First-principles data

* CdAs2 (I4122): B1WC calculated Eg 0.99 eV; vs experimental value: band gap 1.0 eV (tetragonal)
* Zn₈Ni (I4/mmm), cell parameters taken from NiAg₈: PET-OMat-S (machine-learned potential) (remark: without LO-TO splitting) top zone-centre optical mode 127 cm-1
* Pt₂TaS₃Se₃ (P3m1), -0.8% [11̄00] uniaxial strain: HSE12s calculated Eg 0.00 eV
* ordered Zn₀.₅Hg₀.₅S (Pmn2₁): DFT-PBEsol bulk modulus 54 GPa
* Au₅W (Cmmm): DFT-PBEsol formation energy 0.34 eV atom⁻¹
* VIr (P21/m): DFT (r2SCAN) electronic DOS in a window of about ±0.2 eV centered on the Fermi energy 0.908 states/eV per atom, average Fermi velocity 3.405 10⁵ m/s, Drude ħω_p (rms average over x, y and z) 5.108 eV, product of resistivity and electron mean free path, averaged over directions 8.140 10⁻¹⁶ Ω m²
* ordered As₂Se₁.₅Te₁.₅ (Cm), -3% biaxial strain in (100), no Poisson relaxation: evGW@r²SCAN calculated smallest valence-to-conduction band gap at the same k-point 0.667 eV
* Li₄HF₃ (Pm3̄m): hybrid DFT (HSE06) calculated smallest valence-to-conduction band gap at the same k-point 8.599 eV, direction-averaged hole mass mh (harmonic mean) 2.030 m₀, shear modulus (VRH average) 48.75 GPa, Hill Young's modulus EH 116.2 GPa, elastic stiffness coefficient c11 108.6 GPa, elastic stiffness coefficient c12 40.04 GPa
* Ru2PtIn (I4/mmm): PET-MAD-S 1.6 (machine-learned potential) shear modulus (VRH average) 80.04 GPa, Hill Young's modulus EH 212.4 GPa, elastic stiffness coefficient c11 292.4 GPa, elastic stiffness coefficient c12 151.1 GPa, elastic stiffness coefficient c13 168.3 GPa, elastic stiffness coefficient c33 280.6 GPa
* ordered Fr₃OI₀.₅Br₀.₅ (P6̄m2): hybrid DFT (HSE06) (remark: doubtful: it includes the strain energy of another functional's geometry) formation energy referenced to the P63/mmc phases of Fr₃OI and Fr₃OBr 2.143 meV atom⁻¹
* V₂CdTe₄ (C2/m), cell parameters taken from MgV₂Te₄: DFT-PBEsol net magnetic moment μ 0.57 μB/atom
* BiTlLi₂O₄ (I4̄2m): DFT (LDA) electron band mass 0.84 m₀